Computed values

crystal, symmetry, system, method, remark, result
GaAlCu2Y, "I4mm, tetragonal", -, PBEsol, -, cell parameter a 4.137 Å; cell length c 9.820 Å; ρ 6.181 g/cm^3; avg. NN distance rNN 2.552 Å; d_min(Y–first shell) 3.166 Å; distance from Y to its farthest first-shell neighbor 3.225 Å
RuAsS, "P2_1, monoclinic", -, PBEsol, -, formation energy from the elements -0.58 eV per atom
Ag4Pt5, "I4/mmm, tetragonal", -, LDA, -, density of states N(E) averaged over approximately EF ± 0.2 eV 0.667 states/eV per atom
CaBAsO5, P3121, on the lattice of CaBPO5, HSE06, -, calculated Eg^dir 5.349 eV
PtRh2V3, "P4/mmm, tetragonal", -, MS-PBEl, -, volume per atom 13.6 Å^3/atom
Ti6Sb2O, "C2/m, monoclinic", -, SevenNet-0 (machine-learned potential), -, VRH shear modulus G 33.00 GPa; Hill-averaged Young's modulus 91.26 GPa; Poisson's ratio (Voigt–Reuss–Hill average) 0.383; vL (polycrystal) 5.383 km s⁻¹; transverse sound velocity vt of the polycrystalline aggregate 2.346 km s⁻¹; elastic Debye temperature θD 307.8 K
CuMgBa, "P4/nmm, tetragonal", +2% (001) biaxial strain, r2SCAN, doubtful, strain-induced change in total energy 2.228 meV per atom
Co7Ni2Cu, P3m1, at 8 GPa, SevenNet-l3i5 (machine-learned potential), -, volume per atom 10.4 Å^3/atom
LuKTe2, "R-3m, rhombohedral", -, r2SCAN, without LO-TO splitting, highest-frequency Γ mode without LO–TO splitting 148 cm-1
RuZrTa6, "I4/mmm, tetragonal", -, r2SCAN, -, density of states N(E) averaged over approximately EF ± 0.2 eV 0.924 states/eV per atom
RuBaSbO6, "P312, trigonal", -, LDA, -, formation energy from the elements -1.94 eV per atom
RuMo, "P-3m1, trigonal", -, r2SCAN+SOC, -, volume per atom 14.7 Å^3/atom
HgRbCO3F, "P-6m2, hexagonal", -, SevenNet-0 (machine-learned potential), -, volume per atom 15.9 Å^3/atom
Ni2IrCo3, "P2/m, monoclinic", -, LDA (VWN), -, net spin moment 1.05 Bohr magnetons per atom
Ni6Mn, "C2/m, monoclinic", -, MEAM (force field), -, VRH shear modulus G 81.11 GPa; Hill-averaged Young's modulus 211.7 GPa; Poisson's ratio (Voigt–Reuss–Hill average) 0.305; vL (polycrystal) 5.772 km s⁻¹; transverse sound velocity vt of the polycrystalline aggregate 3.058 km s⁻¹; elastic Debye temperature θD 455.7 K
Ga3Ni2Y2, "C2/m, monoclinic", shear strain of +4.5% between the [010] and [001] directions, MS-PBEl, -, density of states N(E) averaged over approximately EF ± 0.2 eV 0.687 states/eV per atom
Al2Ga2PSb3, "C2, monoclinic", lattice parameters set to Ga2Al2AsSb3 values, TM, doubtful: the cell isn't fully relaxed, calculated E_gap 0.91 eV
C8H8ClNO6, "P-1, triclinic", -, r2SCAN+rVV10, -, calculated E_gap 2.92 eV
MgB2GeN4, "I-42m, tetragonal", -, SG4, -, electron effective mass 0.58 m_e
Cs2RuF6, P-3m1, -, LDA, -, maximum local spin moment 1.501 μ_B
C2N2O6S2, "C2/c, monoclinic", at p = 1.5 GPa, PET-OMat-S+D3(BJ) (machine-learned potential), without LO-TO splitting, highest-frequency Γ mode without LO–TO splitting 1697 cm-1
Mg4SSe2Te, "Fmm2, orthorhombic", -, N12, -, volume per atom 26.3 Å^3/atom
SnAg8, "I4/mmm, tetragonal", -, HSE06, doubtful, density of states N(E) averaged over approximately EF ± 0.2 eV 0.201 states/eV per atom
WTaC2, "Imm2, orthorhombic", -, AM05, doubtful: it includes the strain energy of another functional's geometry, formation energy from the elements -0.20 eV per atom